Calculated properties

Q: What does HSE06 give for Al$_{5}$InAs$_{2}$P$_{4}$ in P1, No. 1?
A: The calculated band gap is 2.15 eV.

Q: What does HSE06 give for wurtz-stannite CdCu$_{2}$SiSe$_{4}$?
A: The calculated band gap is 1.62 eV.

Q: What does r2SCAN+D3(BJ) give for a two-dimensional crystal of Hf$_{2}$TiS$_{3}$Se$_{3}$ in Cm, No. 8 (1 ML)?
A: The calculated band gap is 0.52 eV.

Experiment gives bulk CdSe (zincblende, F-43m) a band gap of 1.7 eV (300 K).
Task: estimate the PBEsol result for the (110) surface of zinc-blende CdSe in F-43m (13.2 Å film).
Answer: calculated band gap 1.04 eV

In the lab, GaP (phase not stated) shows a band gap of 2.32 eV (77 K, indirect).
Task: estimate the HSE06@PBE result for GaP in R$\bar{3}$m, No. 166.
Answer: calculated band gap 1.43 eV

As measured, YNbO4 (C2/c) has an optical gap of 4.4 eV (luminescence excitation spectrum).
Q: What does r²SCAN give for YNbO$_{4}$ in P2/c, No. 13?
A: The calculated band gap is 3.86 eV.

Task: estimate the PBEsol result for a two-dimensional crystal of Ga$_{3}$Se$_{2}$S.
Answer: calculated band gap 2.19 eV

Q: What does PBEsol give for a Hf$_{2}$S(10$\bar{1}$0) slab in P6$_{3}$/mmc, No. 194 (11.7 Å thick)?
A: The calculated band gap is 0.00 eV.

Q: What does RPBE give for a NbVO$_{5}$(010) slab in Cm, No. 8 (9.3 Å thick)?
A: The calculated band gap is 1.71 eV.

Q: What does HSE06@PBE give for CdZn2Se3 in P63mc?
A: The calculated band gap is 1.78 eV.

Q: What does PBEsol give for Co$_{3}$Ni$_{2}$ in C2/m, No. 12?
A: The calculated band gap is 0.00 eV.

Q: What does GLLB-SC give for Hf$_{2}$ZrS$_{6}$ in C2/m, No. 12?
A: The calculated band gap is 1.72 eV.

Q: What does HSE06 give for TiSiO4 in Pmn21?
A: The calculated band gap is 3.17 eV.

Experiment gives AgCl (Fm-3m) a band gap of 3.33 eV (approximate).
Q: What does PBEsol give for rock-salt AgCl in Fm-3m?
A: The calculated band gap is 0.74 eV.

Q: What does PBEsol give for a GaAlPSb(11$\bar{2}$0) slab in R3m, No. 160 (6.1 Å thick) (remark: doubtful: the gap is so narrow that the bands may be crossed or inverted)?
A: The calculated band gap is 0.03 eV.

Measurements on Si3N4 (amorphous) find a band gap of 5.0 eV (approximate value).
Q: What does HSE06 give for β-Si3N4 in P63/m?
A: The calculated band gap is 5.76 eV.

Experimentally, bulk AlSb (zincblende, F-43m) has a band gap of 1.6 eV (0 K).
Q: What does HSE06@PBE give for a wurtzite AlSb(10$\bar{1}$0) slab in P6$_{3}$mc, No. 186 (7.6 Å thick)?
A: The calculated band gap is 1.69 eV.

Task: estimate the HSE06@PBE result for a sheet of InGaS2 in R3m (2 layers).
Answer: calculated band gap 2.26 eV

In the lab, bulk ZnS0.5Te0.5 (alloy) shows a band gap of 2.36 eV.
Task: estimate the HSE06@PBE result for a Zn$_{2}$STe(11$\bar{2}$0) slab in R3m, No. 160 (8.1 Å thick).
Answer: calculated band gap 2.75 eV

Task: estimate the PW91 result for a CoNiSi$_{2}$(001) slab in P2$_{1}$, No. 4 (4.4 Å thick).
Answer: calculated band gap 0.00 eV

Task: estimate the PBE+D3(BJ) result for a two-dimensional crystal of CrCo$_{3}$O$_{8}$ in R$\bar{3}$m, No. 166 (2L).
Answer: calculated band gap 0.00 eV

Q: What does PBEsol give for GeSi2N4 in P21/m?
A: The calculated band gap is 3.54 eV.

Q: What does PBE+SOC give for a (0001)-oriented film of K (~8 Å thick, outermost K replaced by Rb)?
A: The calculated band gap is 0.00 eV.

Task: estimate the PBE result for a NiAs-type VP(10$\bar{1}$0) slab (10.9 Å thick).
Answer: calculated band gap 0.00 eV